- V3MoO6 in R3: r²SCAN+U enthalpy of formation -2.35 eV/atom
- Ga2TeSe2 in I41md: DFT-PBE enthalpy of formation -0.52 eV/atom
- AgFe3O6 in P63/mcm: r²SCAN+U enthalpy of formation -1.12 eV/atom
- AgBeAlTe3 in P21: DFT-HSE06 enthalpy of formation -0.47 eV/atom
- AgCrSe2 (silver chromium diselenide) in Fd-3m: DFT-PBE enthalpy of formation -0.28 eV/atom
- V2BeP in Pmn21: DFT-r2SCAN enthalpy of formation -0.67 eV/atom
- Mn5SiC2 in Cmcm: DFT-r2SCAN enthalpy of formation -0.14 eV/atom
- BaSrNbMoO6 in I-4: r²SCAN+rVV10 enthalpy of formation -2.98 eV/atom
- rhombohedral PbZrO3 in R3m: vdW-DF-cx enthalpy of formation -2.59 eV/atom
- CuSeCN (copper(I) selenocyanate) in P63mc: DFT-r2SCAN enthalpy of formation 0.26 eV/atom
- TaMoBe4 in F-43m: DFT-r2SCAN enthalpy of formation -0.30 eV/atom
- K2NiCoF6 in P4/mmm: r²SCAN+U enthalpy of formation -2.68 eV/atom